Simulation summary

According to r2SCAN meta-GGA, SnHg2GeP4 in I-4 has a lowest zone-center optical phonon frequency (negative if imaginary) of 37.63 cm^-1.

According to DFT (PBEsol), CuYOSe in P4/nmm (P = 5 GPa) has a lowest zone-center optical phonon frequency (negative if imaginary) of 77.61 cm^-1.